Computed values

Si–O scission in Si(OH)3-OH by H3PO4(aq) (2 further explicit waters, etchant at 1 mol/L, associative path) was studied in r²SCAN-D4/SMD//B3LYP-D4 (remark: this method missed its lab check), where its G(product complex) − G(separated reactants) at 25 °C equals 1.7 kJ mol⁻¹. Within HSE06, a Ca_Y-Hf_Y pair in cubic yttrium(III) oxide (in its lowest form at each charge) (remark: not checked against measurements) is found to have a (0/1+) thermodynamic transition level above the valence band edge of 0.40 eV, a pressure coefficient of the (+1/0) charge transition level with respect to the valence band edge of -8 meV/GPa and a rate of change with pressure of E_C − E_T for the (+1/0) level of 37 meV/GPa. Within HSE06, S on Si's site near the interface of pseudomorphic Si0.75Ge0.25 on Si(001) (2.1 Å into the Si0.75Ge0.25 from interface 1, at a site bonded to 4 Si) (remark: one site in one model) is found to have a total spin moment in charge state +2 of 0.00 μB, a shortest bond length of the S atom, to Si, charge state +2 of 2.413 angstrom and an intrinsic atomic orbital charge, S atom, q = +2 of -0.08 e. The reaction 1/2 N2(g) → N(surface) on N-adsorbed W(110) (θ = 14.2 N/nm², initially adsorbate-free surface) (0.85 nm² cell) was studied in rev-vdW-DF2//r²SCAN+rVV10 (remark: r2SCAN+rVV10 missed its lab check; a rebuilt layer, which a real surface needn't reach), where its ΔE_r averaged over coverage from 0 to this value equals -1.42 eV and its mean ΔE_rxn from 10.6 nm⁻² up to this coverage equals -0.78 eV. Within binary-encounter-Bethe (BEB) theory on G0W0 levels//ωB97X-D3(BJ), gaseous NFCl2 (name: dichlorofluoroamine) (remark: not checked against measurements) is found to have a total cross section for ionization by electron impact at 100 eV of 9.09 Å², a total cross section for ionization by electron impact at 200 eV of 7.49 Å², a total cross section for ionization by electron impact at 500 eV of 4.53 Å² and a total cross section for ionization by electron impact at 1000 eV of 2.78 Å². An F atom (in F6W; bonded to W; one of 4 alike) of reacted WF6 (turned into F6OW (with O from the slab, on Al)) on AlN (10-10) face with all top aluminum sites singly occupied by OH and all top nitrogen sites singly occupied by hydrogen (coverage 1.08 per nm²) was studied in HSE06 ΔSCF on r²SCAN+rVV10 geometries (remark: not checked against measurements; the surface is metastable, as it has a lower form; other products may be lower), where its F 1s core-level shift (CLS) from the line of F bound to W in gas-phase WF6 equals -3.01 eV. A Cu_Zn-Sn_Zn pair in wurtzite zinc monoxide (#186) (in its lowest form at each charge) was studied in HSEsol (remark: not checked against measurements), where its charge-state +1 relaxation volume, Fermi level pinned to the valence band edge equals 11.1 Å3, its charge-state +1 relaxation volume, Fermi level pinned to the conduction band edge equals 13.4 Å3, its strain derivative of the defect formation energy, dE_f/dε, for biaxial tension in the (001) plane, q = +1, E_F at the VBM equals -223 meV/%, its rate of change of the formation energy with uniaxial-stress tensile strain along [100], q = +1, Fermi energy at the valence band edge, lowest value over orientations equals -76 meV/% and its formation energy change per unit tensile strain under [100] uniaxial stress, highest value over orientations, q = +1, E_F at the valence band maximum equals -54 meV/%. Within r2SCAN, interstitial Au in amorphous Ta4N5 (relaxed from the largest voids, mean over sites) (remark: this method missed its lab check; a learned potential made the glass; an estimate, as the glass settled further at some sites; single hops understate the barrier to diffusion) is found to have a solution energy at the easiest hop's saddle against bulk Au of 3.45 eV.